DFT results

Q: What does r2SCAN meta-GGA give for one F atom replacing one O atom in amorphous In-Ga-Zn oxide (In:Ga:Zn atomic ratio 3:2:1) (charge -1, as a fluoride ion, with two electrons trapped near it, with F bonded to In at 2.10 Å, Zn at 2.17 Å, In at 2.48 Å) (remark: a learned potential made the glass; in a larger cell the conduction band may take its electrons)?
A: The largest harmonic vibrational wavenumber with only the defect atoms free to move is 395 cm⁻¹ and the net Bader charge of that fluorine atom is -0.80 e.